the reaction CF* → C* + F* on Ru(0001) precovered with 3.9 O per nm², 1.02 nm² cell by rev-vdW-DF2 -> dTS(C-F), breaking bond 1.84 angstrom, imaginary frequency of the transition state (magnitude, rigid slab) 247 1/cm, net Bader charge of the adsorbate at the transition state -0.90 e, ZPE correction to Ea,fwd -0.05 eV